Simulation summary

- InAl2As3 (Imm2): PBEsol+D3(BJ) (remark: doubtful: it includes the strain energy of another functional's geometry) ΔE_f -0.3 eV/atom
- ilmenite-type AgBiO3: r²SCAN+D4 ΔE_f -0.7 eV/atom
- Li5In4 (P-3m1): PBEsol ΔE_f -0.3 eV/atom
- HfTiSe2Te2 (#10), isolated sheet, 1 ML: PET-OMat-S (machine-learned potential) (remark: doubtful: it includes the strain energy of another functional's geometry) ΔE_f -1.0 eV/atom